Calculated properties

formula & symmetry & functional & result \\
\hline
orthorhombic ordered Sn0.75Si0.25O2 & Immm & DFT-PBEsol & hole mass (harmonic mean over directions) 1.380 m_e; shear modulus (Hill average) 90.86 GPa; Young's modulus (Hill average) 237.4 GPa; Poisson's ratio (Hill average) 0.307; longitudinal speed of sound in a polycrystal 7.128 km/s \\
tetragonal TiNbAl2 & P4/mmm & DFT-HSE06 & volume 16 Å³/atom \\